Computed values

Within MACE-MPA-0 (machine-learned potential), Ta (space group Fm-3m) is found to have an energy per atom referenced to the Pm-3n structure of 261.0 meV/atom.
Ti3Ir (space group P4/mmm) was studied in DFT-LDA (remark: doubtful: it includes the strain energy of another functional's geometry), where its energy per atom referenced to the Pm-3n structure equals 57.53 meV/atom.
hcp Co was studied in HSE06 hybrid DFT (remark: doubtful: it includes the strain energy of another functional's geometry), where its energy per atom referenced to the Pm-3n structure equals 102.6 meV/atom.